Calculated properties

crystal  symmetry  functional  result
Ag2Al5  R-3m  r2SCAN meta-GGA  density 5.10 g/cm³; energy above competing phases 13 meV/atom; cohesive energy 3.40 eV/atom; states at Fermi level 0.35 per eV per atom
Pt31WS32  #44  r2SCAN meta-GGA  density 10.04 g/cm³; energy above competing phases 53 meV/atom; cohesive energy 4.86 eV/atom; states at Fermi level 0.00 per eV per atom
Ba2GaGeN  #11  r2SCAN meta-GGA  density 5.29 g/cm³; energy above competing phases -46 meV/atom; cohesive energy 3.87 eV/atom
LiCr(CO3)2  R-3  r2SCAN+U  density 3.29 g/cm³; energy above competing phases -53 meV/atom